Simulation summary

formula & system & functional & remark & harmonic vibrational wavenumber ν̃ [cm⁻¹] \\
\hline
α-cristobalite SiO$_{2}$(101) surface with 4.9 single silanol groups per nm² & loss peak (mostly the bend of OH bonded to Al and Si) in the infrared difference spectrum (after less before, reacting groups only, field normal to the surface, 20 cm-1 line width) of the step Al-O-H* + Hf(NMe2)4 → Al-O-Hf(NMe2)3* + HNMe2 (earlier: AlMe3 monomer binds at O-H and loses Me as CH4, then H2O replaces the grafted group's Me with OH, releasing CH4 (twice)), 1.6 nm² cell & r2SCAN+rVV10 & such values missed their lab check in r2SCAN+rVV10; the product may have lower forms & 1146 \\